Relaxed structures from a DFT study of a C dangling bond (backed by three Si) near the interface of SiO2 on the polar faces of 4H-SiC

They can include metastable forms and reference structures, such as a clean host or a free molecule. Learned potentials proposed many of the starting structures, and made any amorphous part.

A reaction's end (C91H8O63Si120, charge -1, net moment 1 μB), relaxed in r2SCAN:
282
Lattice="11.0972 0 0 -0.4268 11.089 0 -0.8096 0.6209 25.9901" pbc="T T T"
Si 0.579 3.714 0.514
C 4.054 4.655 0.526
C 4.92 1.636 0.646
C 1.895 2.385 0.594
C 10.827 0.136 0.746
C 9.924 3.045 0.667
C 6.146 6.869 0.715
C 3.157 7.636 0.664
C 8.261 9.038 0.71
C 2.294 10.577 0.746
C 7.916 1.024 0.775
C 7.014 3.897 0.803
C 9.207 6.048 0.793
C 0.168 8.306 0.818
C 5.285 9.82 0.789
C 1.053 5.383 1.023
Si 3.595 2.917 1.218
Si 1.435 0.714 1.348
Si 5.729 5.137 1.318
Si 2.775 5.878 1.267
Si 7.864 7.315 1.334
Si 4.866 8.095 1.349
Si 7.011 10.322 1.295
Si 6.572 2.183 1.376
Si 8.738 4.317 1.385
Si 1.878 8.838 1.357
Si 9.973 9.523 1.378
Si 4.013 11.052 1.359
Si 9.622 1.402 1.47
Si -0.218 6.593 1.467
C 3.604 2.919 3.149
C 1.457 0.705 3.235
C 5.728 5.132 3.216
C 2.791 5.88 3.201
C 7.879 7.331 3.228
C 4.88 8.092 3.234
C 1.897 8.831 3.244
C 7.026 10.326 3.206
C 4.023 11.053 3.242
C 9.595 1.421 3.312
C 6.579 2.171 3.256
C 0.62 3.652 3.3
C 8.738 4.371 3.26
C -0.238 6.614 3.325
C 9.991 9.551 3.26
Si 3.168 1.206 3.843
Si 5.291 3.407 3.845
Si 2.3 4.144 3.805
Si 6.594 8.585 3.839
Si 6.159 0.447 3.865
Si 0.213 1.973 3.879
Si 8.297 2.656 3.886
Si 10.472 4.848 3.873
Si 7.447 5.605 3.854
Si 4.462 6.364 3.864
Si 1.493 7.091 3.868
Si 9.578 7.831 3.899
Si 3.601 9.326 3.87
Si 0.611 10.064 3.87
Si 8.725 10.787 3.89
C 2.352 4.147 5.748
C 6.591 8.583 5.745
C 6.164 0.434 5.761
C 3.178 1.194 5.757
C 0.194 1.91 5.789
C 8.295 2.652 5.774
C 5.307 3.4 5.752
C 10.433 4.878 5.781
C 7.443 5.614 5.753
C 4.465 6.367 5.762
C 1.491 7.094 5.766
C 9.577 7.836 5.785
C 3.605 9.322 5.769
C 0.618 10.053 5.773
C 8.72 10.78 5.778
Si 1.471 0.694 6.396
Si 9.583 1.418 6.382
Si 6.584 2.158 6.377
Si 3.606 2.916 6.388
Si 0.637 3.649 6.36
Si 8.732 4.382 6.375
Si 5.733 5.128 6.371
Si 2.764 5.859 6.388
Si -0.224 6.596 6.374
Si 7.864 7.345 6.369
Si 4.886 8.088 6.382
Si 1.902 8.819 6.391
Si 10.007 9.557 6.398
Si 7.015 10.298 6.394
Si 4.029 11.048 6.39
C 1.478 0.689 8.298
C 9.576 1.41 8.265
C 6.58 2.144 8.268
C 3.613 2.901 8.296
C 0.643 3.645 8.261
C 8.729 4.373 8.262
C 5.728 5.126 8.259
C 2.759 5.861 8.294
C -0.215 6.602 8.26
C 7.86 7.348 8.251
C 4.887 8.085 8.281
C 1.905 8.818 8.289
C 10.011 9.556 8.29
C 7.014 10.298 8.293
C 4.032 11.039 8.294
Si 6.994 3.873 8.848
Si 9.162 6.129 8.835
Si 7.875 0.936 8.919
Si 4.882 1.669 8.943
Si 1.907 2.42 8.926
Si 10.041 3.124 8.854
Si 4.032 4.624 8.924
Si 1.051 5.361 8.913
Si 6.163 6.847 8.898
Si 3.186 7.584 8.923
Si 0.196 8.319 8.907
Si 8.297 9.063 8.908
Si 5.308 9.803 8.927
Si 2.329 10.543 8.92
Si -0.664 11.286 8.912
C 10.051 3.108 10.723
C 6.985 3.86 10.703
C 9.161 6.132 10.689
C 7.879 0.935 10.837
C 1.907 2.422 10.842
C 4.038 4.622 10.838
C 1.051 5.356 10.832
C 6.165 6.843 10.8
C 3.192 7.583 10.835
C 0.193 8.31 10.804
C 8.296 9.058 10.808
C 5.31 9.799 10.837
C 2.326 10.538 10.814
C -0.668 11.288 10.812
C 4.881 1.663 10.879
Si 8.732 4.366 11.116
Si 1.472 0.689 11.421
Si 5.771 5.104 11.401
Si -0.257 6.574 11.406
Si 7.882 7.312 11.399
Si 1.896 8.813 11.429
Si 10.013 9.557 11.407
Si 7.022 10.292 11.449
Si 9.587 1.439 11.463
Si 6.606 2.175 11.461
Si 3.601 2.912 11.508
Si 0.603 3.634 11.465
Si 2.764 5.857 11.464
Si 4.901 8.074 11.473
Si 4.02 11.011 11.486
C 8.739 4.347 12.842
C 1.476 0.685 13.284
C 5.816 5.088 13.286
C -0.284 6.543 13.312
C 7.901 7.28 13.299
C 1.879 8.805 13.308
C 10.016 9.568 13.281
C 7.023 10.286 13.341
C 6.62 2.182 13.401
C 0.566 3.634 13.426
C 2.784 5.868 13.375
C 4.92 8.064 13.421
C 4.017 10.989 13.411
C 9.585 1.461 13.452
C 3.584 2.926 13.477
Si 7.637 5.447 13.815
Si 8.356 2.887 13.9
Si 10.196 4.802 13.868
Si 4.556 6.307 13.937
Si 1.42 7.081 13.91
Si 9.597 7.823 13.861
Si 0.617 10.052 13.9
Si 8.729 10.785 13.949
Si 6.168 0.43 13.969
Si 3.162 1.153 13.981
Si 0.227 1.881 14.011
Si 5.348 3.418 13.976
Si 2.251 4.201 14.05
Si 6.663 8.534 13.978
Si 3.557 9.225 14.044
C 8.72 4.417 15.168
H 1.256 7.156 15.357
O 9.542 7.95 15.494
O 6.05 0.404 15.585
O 2.956 1.025 15.617
O 5.512 3.626 15.612
O 4.798 6.171 15.569
O 6.99 8.564 15.614
O 0.669 10.211 15.55
O 8.733 10.521 15.585
O 0.433 1.662 15.677
O 2.008 4.476 15.67
O 3.333 8.951 15.666
Si 8.489 9.007 16.148
Si 1.53 0.54 16.244
H 8.699 4.457 16.254
Si 5.196 4.92 16.533
Si 6.231 0.706 17.143
H 10.405 1.724 17.091
Si 2.41 5.132 17.101
O 2.443 6.747 17.097
Si 3.087 8.239 17.118
O 7.45 1.75 17.299
O 3.893 4.58 17.427
O 6.291 5.28 17.662
O 8.762 8.935 17.717
O 4.895 1.399 17.755
O 4.55 8.153 17.789
O 1.207 11.478 17.848
O 10.013 1.476 17.941
O 6.107 10.365 17.858
O 2.101 9.091 18.08
O 1.509 4.572 18.319
Si 8.605 2.098 18.376
O 8.718 3.72 18.508
Si 5.593 9.036 18.636
O 8.955 6.432 18.67
Si 8.402 7.938 18.935
Si 1.477 10.299 18.961
Si 4.58 2.182 19.143
O 6.789 8.029 19.051
O 3.022 2.584 19.244
Si 5.905 5.008 19.256
O 5.526 3.446 19.386
Si 8.72 5.029 19.467
Si 1.907 3.677 19.627
H 4.852 5.889 19.749
O 0.084 9.956 19.698
O 8.155 1.371 19.753
O 4.861 9.538 19.97
O 0.555 2.932 20.117
O 7.253 5.196 20.136
O 2.513 10.655 20.174
O 4.976 1.143 20.306
O 9.073 8.502 20.277
O 9.834 4.805 20.605
Si 4.065 10.741 20.676
O 2.455 4.621 20.853
Si -0.998 9.607 20.854
Si -0.483 3.521 21.228
Si 8.671 1.094 21.259
O 9.237 10.899 21.311
O 9.556 2.397 21.658
O 1.03 6.627 21.771
O -0.262 8.927 22.129
O 7.35 0.887 22.189
Si 1.66 5.181 22.166
O 4.521 10.622 22.223
O 0.455 4.102 22.419
Si 0.144 7.515 22.802
Si 5.619 11.499 23.058
O 9.907 6.648 23.163
O 2.527 5.449 23.503
O 5.212 1.574 23.763
O 8.374 4.388 23.984
O 1.079 7.758 24.117
O 2.678 1.507 24.329
O 9.541 1.998 24.264
O 4.114 3.691 24.256
Si 9.431 5.63 24.334
O 5.056 5.994 24.315
O 3.886 8.172 24.298
O 6.667 8.224 24.314
O 2.221 10.024 24.299
O 8.703 10.349 24.339
O 6.147 10.633 24.299
O -0.041 11.366 24.308
Si 3.667 5.167 24.632
Si 4.098 2.182 24.749
Si 5.286 7.512 24.844
Si 2.369 8.496 24.8
O -0.365 4.83 24.88
Si 7.304 9.662 24.853
Si 1.461 11.304 24.891
Si 9.573 11.654 24.876
Si 8.543 3.083 24.973
O 7.247 2.091 25.343
O 8.667 6.671 25.345
H 1.248 2.792 25.517
H 6.224 4.51 25.699
H -0.663 8.859 25.714
H 4.45 10.441 25.685

A reaction's end (C91H8O63Si120, charge -1, net moment 1 μB), relaxed in r2SCAN:
282
Lattice="11.0972 0 0 -0.4268 11.089 0 -0.8096 0.6209 25.9901" pbc="T T T"
Si 0.566 3.719 0.527
C 4.054 4.664 0.536
C 4.92 1.643 0.649
C 1.895 2.399 0.604
C 10.825 0.152 0.746
C 9.907 3.05 0.678
C 6.15 6.874 0.716
C 3.169 7.65 0.665
C 8.26 9.043 0.711
C 2.296 10.592 0.743
C 7.911 1.026 0.783
C 7.011 3.902 0.808
C 1.08 5.496 0.782
C 9.213 6.042 0.789
C 5.288 9.829 0.791
C 0.17 8.334 0.97
Si 3.597 2.923 1.224
Si 1.433 0.724 1.349
Si 5.729 5.143 1.321
Si 2.785 5.897 1.289
Si 7.87 7.316 1.331
Si 4.874 8.104 1.349
Si 7.011 10.328 1.3
Si 6.571 2.187 1.381
Si 8.731 4.318 1.394
Si 1.894 8.856 1.354
Si 9.961 9.548 1.377
Si 4.015 11.06 1.36
Si 9.615 1.409 1.476
Si -0.212 6.598 1.458
C 1.458 0.706 3.236
C 3.605 2.92 3.153
C 5.728 5.133 3.219
C 2.785 5.876 3.198
C 7.883 7.33 3.226
C 4.882 8.092 3.235
C 7.025 10.327 3.21
C 4.025 11.055 3.243
C 9.593 1.422 3.317
C 6.577 2.172 3.261
C 0.617 3.649 3.252
C 8.735 4.371 3.266
C -0.229 6.6 3.316
C 1.905 8.835 3.252
C 9.988 9.556 3.27
Si 3.169 1.206 3.844
Si 5.291 3.408 3.849
Si 2.289 4.137 3.799
Si 6.598 8.584 3.84
Si 6.159 0.448 3.868
Si 0.214 1.981 3.873
Si 8.295 2.657 3.89
Si 10.475 4.834 3.866
Si 7.448 5.606 3.856
Si 4.46 6.363 3.863
Si 1.495 7.093 3.866
Si 9.584 7.826 3.892
Si 3.608 9.329 3.874
Si 0.613 10.067 3.87
Si 8.722 10.791 3.897
C 2.349 4.146 5.744
C 6.593 8.582 5.745
C 6.164 0.434 5.763
C 3.179 1.193 5.758
C 0.195 1.913 5.785
C 8.294 2.651 5.777
C 5.307 3.4 5.755
C 10.435 4.875 5.777
C 7.443 5.614 5.755
C 4.463 6.367 5.76
C 1.492 7.094 5.764
C 9.581 7.832 5.78
C 3.609 9.323 5.772
C 0.62 10.053 5.774
C 8.72 10.78 5.783
Si 1.471 0.695 6.395
Si 9.584 1.419 6.382
Si 6.584 2.158 6.379
Si 3.604 2.916 6.387
Si 0.637 3.648 6.362
Si 8.733 4.382 6.374
Si 5.733 5.128 6.371
Si 2.763 5.857 6.386
Si -0.222 6.593 6.372
Si 7.866 7.344 6.368
Si 4.888 8.087 6.383
Si 1.903 8.819 6.391
Si 10.008 9.556 6.396
Si 7.015 10.297 6.396
Si 4.03 11.048 6.392
C 7.863 7.348 8.25
C 1.478 0.688 8.297
C 9.577 1.409 8.265
C 6.581 2.143 8.269
C 3.613 2.9 8.296
C 0.643 3.644 8.262
C 8.73 4.373 8.261
C 5.729 5.126 8.259
C 2.759 5.859 8.293
C -0.214 6.6 8.258
C 4.888 8.083 8.281
C 1.906 8.816 8.289
C 10.011 9.554 8.289
C 7.014 10.297 8.295
C 4.033 11.039 8.296
Si 6.995 3.873 8.848
Si 9.163 6.128 8.835
Si 7.876 0.935 8.919
Si 4.882 1.669 8.944
Si 1.907 2.419 8.927
Si 10.041 3.123 8.855
Si 4.033 4.623 8.924
Si 1.052 5.36 8.913
Si 6.165 6.846 8.898
Si 3.187 7.583 8.922
Si 0.197 8.317 8.906
Si 8.298 9.062 8.908
Si 5.308 9.802 8.928
Si 2.329 10.542 8.92
Si -0.664 11.285 8.912
C 10.052 3.107 10.724
C 6.985 3.859 10.704
C 9.162 6.13 10.689
C 7.879 0.934 10.837
C 1.908 2.421 10.842
C 4.038 4.621 10.838
C 1.052 5.354 10.832
C 6.166 6.841 10.8
C 3.193 7.581 10.834
C 0.194 8.309 10.803
C 8.297 9.057 10.808
C 5.31 9.797 10.838
C 2.326 10.537 10.814
C -0.667 11.287 10.811
C 4.881 1.662 10.88
Si 8.733 4.365 11.116
Si 1.472 0.688 11.422
Si 5.771 5.103 11.402
Si -0.257 6.572 11.406
Si 7.883 7.31 11.399
Si 1.897 8.812 11.429
Si 10.014 9.555 11.407
Si 7.022 10.29 11.449
Si 9.588 1.437 11.463
Si 6.607 2.174 11.462
Si 3.601 2.911 11.509
Si 0.604 3.632 11.466
Si 2.764 5.856 11.464
Si 4.901 8.072 11.473
Si 4.02 11.01 11.487
C 8.74 4.345 12.843
C 1.477 0.684 13.284
C 5.816 5.086 13.286
C -0.284 6.541 13.312
C 7.902 7.278 13.299
C 1.879 8.804 13.308
C 10.016 9.566 13.281
C 7.024 10.284 13.341
C 6.621 2.181 13.402
C 0.566 3.632 13.428
C 2.785 5.867 13.375
C 4.92 8.062 13.421
C 4.018 10.987 13.412
C 9.585 1.459 13.452
C 3.584 2.925 13.478
Si 7.637 5.446 13.815
Si 8.357 2.886 13.901
Si 10.197 4.801 13.868
Si 4.556 6.305 13.937
Si 1.421 7.08 13.91
Si 9.598 7.821 13.861
Si 0.618 10.05 13.9
Si 8.73 10.783 13.949
Si 6.169 0.428 13.969
Si 3.163 1.151 13.983
Si 0.227 1.88 14.013
Si 5.349 3.417 13.977
Si 6.664 8.532 13.978
Si 3.558 9.223 14.045
Si 2.251 4.2 14.051
C 8.719 4.416 15.168
H 1.256 7.155 15.357
O 9.543 7.948 15.494
O 6.052 0.4 15.586
O 2.956 1.022 15.619
O 5.513 3.626 15.612
O 4.8 6.17 15.57
O 6.991 8.563 15.614
O 0.668 10.209 15.551
O 8.734 10.519 15.585
O 0.434 1.659 15.679
O 2.01 4.474 15.671
O 3.332 8.95 15.668
Si 8.489 9.005 16.148
Si 1.53 0.537 16.247
H 8.699 4.456 16.254
Si 5.198 4.92 16.534
Si 6.233 0.703 17.144
H 10.408 1.722 17.097
Si 2.412 5.131 17.102
O 2.443 6.746 17.096
Si 3.086 8.238 17.119
O 7.454 1.745 17.299
O 3.895 4.58 17.428
O 6.293 5.278 17.664
O 8.762 8.933 17.717
O 4.898 1.399 17.754
O 4.549 8.152 17.79
O 10.015 1.473 17.946
O 6.107 10.363 17.86
O 1.205 11.473 17.851
O 2.099 9.087 18.083
O 1.512 4.573 18.321
Si 8.606 2.094 18.379
O 8.719 3.716 18.509
Si 5.593 9.032 18.637
O 8.958 6.428 18.67
Si 8.402 7.934 18.934
O 6.788 8.023 19.047
Si 1.476 10.296 18.965
Si 4.584 2.18 19.142
O 3.027 2.582 19.243
Si 5.909 5.007 19.258
O 5.53 3.443 19.387
Si 8.723 5.025 19.467
Si 1.913 3.676 19.626
O 0.086 9.95 19.708
O 8.155 1.367 19.754
H 4.855 5.886 19.752
O 4.862 9.534 19.973
O 0.56 2.928 20.111
O 7.257 5.194 20.137
O 2.515 10.653 20.176
O 4.98 1.139 20.304
O 9.068 8.5 20.276
O 9.838 4.8 20.604
Si 4.067 10.738 20.677
O 2.463 4.62 20.852
Si 10.095 9.601 20.858
Si -0.477 3.514 21.223
Si 8.672 1.092 21.261
O 9.235 10.894 21.315
O 9.562 2.392 21.655
O 1.032 6.623 21.774
O -0.278 8.912 22.134
O 7.349 0.889 22.189
Si 1.663 5.176 22.166
O 4.523 10.622 22.224
O 0.464 4.093 22.41
Si 0.14 7.505 22.806
Si 5.621 11.499 23.059
O 9.923 6.611 23.177
O 2.517 5.439 23.514
O 5.212 1.571 23.767
O 8.299 4.372 23.972
O 1.093 7.765 24.109
O 2.679 1.522 24.33
O 9.514 1.987 24.258
O 4.127 3.698 24.264
Si 9.398 5.576 24.317
O 5.048 6.005 24.315
O 3.895 8.193 24.298
O 6.677 8.22 24.321
O 2.221 10.039 24.297
O 8.714 10.34 24.345
O 6.154 10.629 24.296
O -0.04 11.388 24.306
Si 3.666 5.17 24.638
Si 4.101 2.188 24.752
O -0.448 4.683 24.84
Si 5.289 7.52 24.846
Si 2.377 8.513 24.798
Si 7.313 9.661 24.854
Si 1.46 11.319 24.888
Si 9.571 11.655 24.876
Si 8.53 3.081 24.973
O 8.673 6.636 25.342
O 7.234 2.091 25.354
H 1.244 2.815 25.524
H 6.224 4.513 25.703
H 0.333 6.473 25.739
H 4.455 10.448 25.688

A reaction's end (C91H8O63Si120, charge -1, net moment 1 μB), relaxed in HSE06:
282
Lattice="11.0972 0 0 -0.4268 11.089 0 -0.8096 0.6209 25.9901" pbc="T T T"
C 4.054 4.655 0.537
C 1.898 2.384 0.62
Si 0.578 3.71 0.561
C 4.923 1.637 0.661
C 9.923 3.045 0.696
C 6.144 6.87 0.732
C 3.157 7.639 0.677
C 8.259 9.042 0.725
C 10.829 0.139 0.77
C 7.918 1.03 0.785
C 7.014 3.899 0.819
C 9.209 6.048 0.8
C 0.168 8.309 0.835
C 5.288 9.823 0.804
C 2.295 10.579 0.766
C 1.055 5.389 1.042
Si 3.599 2.917 1.234
Si 5.727 5.138 1.33
Si 2.78 5.881 1.281
Si 7.865 7.315 1.345
Si 7.013 10.329 1.312
Si 1.436 0.714 1.369
Si 6.574 2.184 1.394
Si 8.736 4.319 1.404
Si 4.866 8.097 1.362
Si 1.878 8.84 1.373
Si 9.971 9.524 1.394
Si 4.014 11.054 1.375
Si 9.62 1.401 1.492
Si -0.222 6.598 1.485
C 3.607 2.919 3.161
C 5.728 5.132 3.227
C 2.793 5.88 3.21
C 7.879 7.332 3.237
C 4.879 8.093 3.244
C 7.026 10.328 3.219
C 1.458 0.704 3.251
C 9.595 1.421 3.33
C 6.579 2.171 3.27
C 0.62 3.651 3.293
C 8.737 4.372 3.274
C -0.238 6.614 3.339
C 1.898 8.831 3.256
C 9.99 9.551 3.274
C 4.024 11.054 3.254
Si 2.3 4.143 3.81
Si 6.595 8.586 3.846
Si 6.16 0.447 3.875
Si 3.17 1.206 3.853
Si 0.214 1.974 3.889
Si 8.297 2.657 3.897
Si 5.292 3.407 3.855
Si 10.473 4.846 3.88
Si 7.447 5.606 3.862
Si 4.463 6.365 3.873
Si 1.494 7.091 3.875
Si 9.577 7.831 3.909
Si 3.601 9.327 3.88
Si 0.611 10.063 3.88
Si 8.725 10.787 3.902
C 2.353 4.146 5.749
C 6.591 8.583 5.748
C 6.164 0.433 5.767
C 3.179 1.193 5.763
C 0.195 1.91 5.793
C 8.294 2.651 5.781
C 5.307 3.4 5.758
C 10.434 4.876 5.784
C 7.443 5.614 5.758
C 4.465 6.367 5.766
C 1.493 7.094 5.77
C 9.577 7.835 5.791
C 3.606 9.322 5.775
C 0.618 10.052 5.78
C 8.72 10.779 5.786
Si 1.472 0.693 6.399
Si 9.583 1.418 6.383
Si 6.583 2.157 6.379
Si 3.606 2.915 6.39
Si 0.639 3.648 6.361
Si 8.733 4.381 6.375
Si 5.733 5.128 6.372
Si 2.764 5.858 6.389
Si -0.222 6.595 6.373
Si 7.863 7.345 6.37
Si 4.887 8.088 6.384
Si 1.903 8.818 6.394
Si 10.007 9.556 6.401
Si 7.014 10.297 6.397
Si 4.029 11.047 6.393
C 7.86 7.348 8.248
C 1.479 0.688 8.297
C 9.576 1.408 8.262
C 6.58 2.141 8.267
C 3.613 2.899 8.295
C 0.644 3.644 8.258
C 8.729 4.372 8.26
C 5.728 5.125 8.257
C 2.76 5.859 8.292
C -0.213 6.6 8.256
C 4.887 8.084 8.28
C 1.906 8.816 8.288
C 10.011 9.555 8.29
C 7.014 10.296 8.293
C 4.033 11.038 8.294
Si 10.043 3.122 8.847
Si 6.993 3.871 8.84
Si 9.163 6.129 8.827
Si 7.875 0.935 8.915
Si 4.881 1.668 8.942
Si 1.907 2.419 8.923
Si 4.032 4.622 8.92
Si 1.052 5.359 8.909
Si 6.163 6.846 8.893
Si 3.187 7.582 8.919
Si 0.197 8.317 8.902
Si 8.297 9.062 8.904
Si 5.308 9.802 8.925
Si 2.329 10.541 8.917
Si -0.664 11.285 8.908
C 10.054 3.104 10.713
C 6.983 3.857 10.692
C 9.162 6.131 10.677
C 7.879 0.934 10.83
C 1.908 2.421 10.835
C 4.038 4.619 10.83
C 1.052 5.352 10.823
C 6.165 6.841 10.791
C 3.193 7.58 10.827
C 0.194 8.307 10.795
C 8.295 9.056 10.8
C 5.309 9.797 10.832
C 2.327 10.537 10.808
C -0.668 11.286 10.804
C 4.88 1.661 10.874
Si 8.733 4.364 11.091
Si 1.472 0.687 11.409
Si 5.772 5.102 11.389
Si -0.257 6.571 11.394
Si 7.883 7.309 11.386
Si 1.897 8.81 11.418
Si 10.013 9.554 11.394
Si 7.021 10.29 11.438
Si 9.588 1.436 11.454
Si 6.606 2.174 11.451
Si 3.601 2.91 11.5
Si 0.604 3.631 11.456
Si 2.764 5.854 11.452
Si 4.901 8.072 11.464
Si 4.02 11.009 11.48
C 8.741 4.343 12.816
C 1.476 0.683 13.27
C 5.819 5.086 13.27
C -0.284 6.536 13.296
C 7.902 7.274 13.282
C 1.879 8.802 13.295
C 10.016 9.564 13.265
C 7.022 10.284 13.328
C 9.583 1.458 13.437
C 6.622 2.182 13.386
C 0.564 3.631 13.413
C 2.786 5.865 13.359
C 4.92 8.061 13.407
C 4.017 10.986 13.405
C 3.583 2.925 13.466
Si 10.195 4.798 13.843
Si 7.64 5.441 13.79
Si 9.598 7.818 13.84
Si 8.357 2.887 13.874
Si 4.557 6.303 13.919
Si 1.421 7.077 13.891
Si 0.617 10.05 13.882
Si 8.73 10.778 13.931
Si 6.17 0.43 13.959
Si 3.159 1.151 13.968
Si 0.225 1.877 13.997
Si 5.35 3.419 13.959
Si 2.249 4.2 14.035
Si 6.666 8.53 13.957
Si 3.556 9.22 14.032
C 8.72 4.413 15.132
H 1.26 7.147 15.338
O 4.801 6.166 15.549
O 9.544 7.941 15.471
O 0.666 10.209 15.528
O 6.061 0.42 15.575
O 2.946 1.022 15.601
O 5.515 3.631 15.591
O 6.995 8.556 15.589
O 8.736 10.506 15.563
O 0.427 1.653 15.66
O 2.002 4.481 15.653
O 3.329 8.944 15.653
Si 8.491 8.994 16.122
Si 1.523 0.533 16.225
H 8.703 4.452 16.217
Si 5.192 4.919 16.514
Si 6.227 0.714 17.136
H 10.4 1.74 17.078
Si 2.408 5.135 17.083
O 2.441 6.748 17.075
Si 3.078 8.24 17.105
O 7.455 1.741 17.311
O 3.888 4.581 17.402
O 6.279 5.274 17.65
O 4.896 1.419 17.741
O 8.756 8.915 17.69
O 4.534 8.168 17.79
O 6.083 10.372 17.849
O 1.201 11.461 17.827
O 10.018 1.502 17.933
O 2.082 9.079 18.065
O 1.516 4.585 18.311
Si 8.609 2.106 18.378
O 8.708 3.728 18.501
Si 5.584 9.044 18.633
O 8.947 6.432 18.683
Si 8.395 7.941 18.922
Si 1.472 10.291 18.948
O 6.783 8.04 19.036
Si 4.567 2.19 19.129
O 3.012 2.593 19.236
Si 5.89 5.011 19.242
O 5.505 3.454 19.384
Si 8.704 5.027 19.469
Si 1.905 3.692 19.62
H 4.84 5.899 19.731
O 0.089 9.958 19.704
O 8.179 1.385 19.76
O 4.87 9.542 19.976
O 0.552 2.957 20.11
O 7.234 5.196 20.124
O 2.519 10.645 20.151
O 4.963 1.146 20.285
O 9.065 8.519 20.255
O 9.806 4.79 20.615
Si 4.064 10.746 20.666
O 2.454 4.63 20.848
Si -1 9.604 20.849
Si -0.483 3.524 21.231
Si 8.683 1.095 21.265
O 9.237 10.893 21.314
O 9.581 2.383 21.674
O 1.036 6.626 21.783
O -0.277 8.906 22.12
O 7.353 0.895 22.185
Si 1.666 5.18 22.168
O 4.521 10.646 22.212
O 0.459 4.108 22.415
Si 0.148 7.511 22.812
Si 5.623 11.508 23.055
O 9.927 6.637 23.198
O 2.534 5.436 23.505
O 5.217 1.572 23.781
O 8.38 4.388 24.016
O 1.091 7.772 24.116
O 9.538 1.997 24.292
O 4.124 3.691 24.275
O 5.049 6.002 24.331
O 3.888 8.182 24.318
O 6.665 8.228 24.342
O 2.221 10.034 24.322
O 6.154 10.632 24.287
O -0.04 11.374 24.335
O 2.682 1.512 24.351
Si 9.443 5.622 24.367
O 8.706 10.353 24.369
Si 3.668 5.165 24.641
Si 4.103 2.183 24.764
Si 2.371 8.506 24.813
O -0.365 4.818 24.921
Si 5.283 7.517 24.863
Si 7.302 9.669 24.867
Si 1.462 11.312 24.913
Si 9.575 11.656 24.902
Si 8.55 3.084 25.003
O 7.253 2.096 25.376
O 8.674 6.663 25.371
H 1.243 2.796 25.542
H 6.225 4.511 25.715
H -0.663 8.863 25.733
H 4.457 10.445 25.701
